First-principles data

Q: What does r2SCAN give for Li2SnSe2Cl2 (R-3m)?
A: The theoretical smallest direct band-gap energy Eg,dir is 1.45 eV.

Task: estimate the r2SCAN+rVV10 result for Tm3S4 (I4/mmm).
Answer: average volume per atom 22.1 Å^3/atom

Task: estimate the HSE06 result for KPrCdZnS4 (P3m1) (remark: 4f levels left out).
Answer: theoretical smallest direct band-gap energy Eg,dir 2.92 eV and theoretical Eg^SOC 2.89 eV

Q: What does r2SCAN give for Ag2MgSnS4 (I-4)?
A: The heat of formation is -0.67 eV atom⁻¹.